First-principles data

Formula & Space group & System & Functional & Remark & Result \\
\hline
Zr$_2$InC MAX phase & P6$_3$/mmc & substitutional Cd impurity at the In site (Cd$_{In}$), 1 in every 8 substituted & GGA-PBEsol & - & density of states within about 0.4 eV of the Fermi level 0.401 states/eV per atom \\
strontium titanium tantalum oxide Sr$_2$TiTaO$_6$ & P4/mmm & neutral Ta interstitial (Ta$_{i}$), cell size N$_{atoms}$ = 30 & GGA-PBE & - & density of states within about 0.4 eV of the Fermi level 0.263 states/eV per atom \\
Sn$_2$Si$_3$C$_4$Ge & Cm & neutral Ge antisite on the C site (Ge$_{C}$) (site 3 of 4), cell size N$_{atoms}$ = 30 & AM05 & - & density of states within about 0.4 eV of the Fermi level 0.100 states/eV per atom \\
Zr$_2$SeTe$_3$ & P3m1 & - & PBE+D3(BJ) & - & density of states within about 0.4 eV of the Fermi level 0.307 states/eV per atom \\
cesium manganese phosphide CsMn$_2$P$_2$ & I4/mmm & substitutional As impurity at the P site (As$_{P}$), 1 in every 10 substituted & GGA-PBE & - & density of states within about 0.4 eV of the Fermi level 0.675 states/eV per atom; spin polarisation near the Fermi level -60.68 %; net spin moment of the cell 18.31 μB; largest spin moment on one atom 1.903 μB \\
Nb$_2$CN & Amm2 & - & GGA-PBE & - & density of states within about 0.4 eV of the Fermi level 0.505 states/eV per atom \\
HfNi5 & F-43m & neutral Hf-on-Ni antisite (16-fold site), 24-atom cell & GGA-PBEsol & - & density of states within about 0.4 eV of the Fermi level 0.845 states/eV per atom \\
Ni-Al compound NiAl & Cmmm & substitutional Pd impurity at the Ni site (Pd$_{Ni}$), 25% Pd doping, -2% biaxial strain in the (110) plane & GGA-PBEsol & - & density of states within about 0.4 eV of the Fermi level 0.394 states/eV per atom \\
manganese gold antimonide MnAuSb & F$\bar{4}$3m & substitutional Ti impurity at the Mn site (Ti$_{Mn}$), 1 in every 8 substituted & GGA-PBEsol & not the ground state; doubtful & density of states within about 0.4 eV of the Fermi level 0.573 states/eV per atom; spin polarisation near the Fermi level -26.01 % \\
Ti$_3$MoSe$_4$Te$_4$ & P3m1 & substitutional Bi impurity at the Te site (Bi$_{Te}$) (site 1 of 4), 6.25% Bi doping & DFT-LDA & - & density of states within about 0.4 eV of the Fermi level 0.598 states/eV per atom \\
Ge3Si5C5Sn3 & Pm & - & LAK & - & density of states within about 0.4 eV of the Fermi level 0.098 states/eV per atom \\
zirconium tantalum aluminum carbide ZrTaAlC & P$\bar{6}$m2 & - & optB88-vdW & - & density of states within about 0.4 eV of the Fermi level 0.357 states/eV per atom \\
TaMoSe4 & P-3m1 & - & PBE+D3(BJ) & - & density of states within about 0.4 eV of the Fermi level 0.353 states/eV per atom \\
Ta-W compound TaW$_2$ & Fmmm & -1.2% in-plane biaxial strain, (001)-oriented (pseudocubic {110}) & GGA-PBE & - & density of states within about 0.4 eV of the Fermi level 0.492 states/eV per atom \\
Ti2Pt2GeSi & Pmn21 & - & MS2 & doubtful: the average over energy may be far from the value at the Fermi level itself, and can even change the other way & density of states within about 0.4 eV of the Fermi level 0.409 states/eV per atom \\
ZrNb$_2$CN$_2$ & C2/m & substitutional Sc impurity at the Zr site (Sc$_{Zr}$), 1 in every 5 substituted & GGA-PBEsol & - & density of states within about 0.4 eV of the Fermi level 0.387 states/eV per atom \\
Mo2C & Pbcn & - & DFT-LDA & - & density of states within about 0.4 eV of the Fermi level 0.557 states/eV per atom \\
ruthenium cobalt nickel silicide RuCoNi$_2$Si$_8$ & R$\bar{3}$m & - & GGA-PBE & - & density of states within about 0.4 eV of the Fermi level 0.280 states/eV per atom \\
PdPt$_7$Ge$_4$Si$_4$ & Cm & - & GGA-PBEsol & - & density of states within about 0.4 eV of the Fermi level 0.254 states/eV per atom \\
Sb$_4$Se$_2$STe$_3$ & Cm & - & GGA-PBEsol & - & density of states within about 0.4 eV of the Fermi level 0.316 states/eV per atom \\
hafnium titanium silicide HfTi$_3$Si$_8$ & C2 & substitutional Ga impurity at the Si site (Ga$_{Si}$) (next to 2 Si and 4 Ti), 1 in every 24 substituted & MS2 & - & density of states within about 0.4 eV of the Fermi level 0.257 states/eV per atom \\
Au-Ga-Al compound AuGaAl & R$\bar{3}$m & neutral Al interstitial (Al$_{i}$), cell size N$_{atoms}$ = 24 & GGA-PBEsol & - & density of states within about 0.4 eV of the Fermi level 0.282 states/eV per atom \\
Au3AgIn & P3m1 & Zn substituting for In, 1 in 6 & GGA-PBE & doubtful & density of states within about 0.4 eV of the Fermi level 0.304 states/eV per atom \\
molybdenum arsenide MoAs$_2$ & I4/mmm & neutral missing As atom (v$_{As}$), cell size N$_{atoms}$ = 27 & DFT-LDA & - & density of states within about 0.4 eV of the Fermi level 0.580 states/eV per atom \\